Calculated properties

With PBEsol at r²SCAN's lattice, we obtain for a pair made of a nitrogen substitutional on oxygen and a hydrogen interstitial defect in wurtzite ZnO (defect charge 0, Cs point symmetry) a distance H···O (to the nearest acceptor that the defect's H faces) of 2.289 Å and a bond length N-H (at the defect) of 1.045 Å.
With PBE0-D3(BJ)//ωB97X-D3(BJ), we obtain for the gas-phase dissociative ionization e⁻ + AlEtCl → AlCl⁺ + C2H5 + 2 e⁻ (remark: not checked against measurements) a thermochemical threshold energy at 0 K of 10.45 eV.
With DFT (r2SCAN), we obtain for wurtzite AlN with 25% Mg and 12.5% Ta on the cation sublattice ((0001)-oriented film at -3% biaxial strain, single Al₃₀Mg₁₂Ta₆N₄₈ special quasirandom structure) (remark: the same calculation in r2SCAN+rVV10 missed its lab check) an optical permittivity perpendicular to c of 4.72 and an optical permittivity along c of 5.06.
With rev-vdW-DF2, we obtain for the splitting of the adsorbed amidinate complex Co(CH₃NC(CH₃)NCH₂)(Me-amd) into Co(Me-amd) and CH₃NC(CH₃)NCH₂ adsorbates on CoSi(100) terminated by cobalt and silicon (Me-amd: N,N'-dimethylacetamidinate) (remark: this method puts whole depositions too far uphill) a reaction energy (each species adsorbed separately) of 0.02 eV.